formula  symmetry  method  result
YRhO3  #62  HSE  computed least direct gap 2.63 eV; computed band gap with spin-orbit coupling 2.61 eV
Li2Y2Sn2Mo9O24  #160  HSE  computed least direct gap 1.97 eV
beryllium molybdate  #2  HSE  computed least direct gap 5.00 eV
Cu2SiO4  #141  r2SCAN+U  computed least direct gap 1.40 eV